Computed values

α-AlF3(11-20), reaction Al* + F* + HCOOH(g) → Al(HCOO)* + HF(g) at a top Al atom (originally bonded to 5 F), 1.39 nm² cell / r2SCAN+rVV10 (remark: not checked against measurements) / reaction energy of ligand uptake -0.91 eV
m-phase ZrO2 (P21/c) containing scandium at 6.25% and molybdenum at 3.12% of all cations, zero pressure, one Zr29Sc2MoO64 SQS / r²SCAN (remark: not checked against measurements) / E − E_Pca2_1 -48.2 meV per formula unit